Simulation summary

low-cristobalite SiO2(101) (single-silanol coverage: 4.9 nm⁻²), band of the Si-O stretch of O bonded to Hf and Si (mixed with the Hf-O stretch of O bonded to Hf and Si; one mode per cell) at the reacting site after the step Hf-O-H* + Hf(NMe2)4 → Hf-O-Hf(NMe2)3* + HNMe2 (earlier: HfCl4 binds at O-H and loses Cl as HCl, then H2O replaces the grafted group's Cl with OH, releasing HCl (three times)), 1.6 nm² cell | rev-vdW-DF2 (remark: not checked against measurements; the product may have lower forms) | infrared intensity (per cell, field normal to the surface) 260 km/mol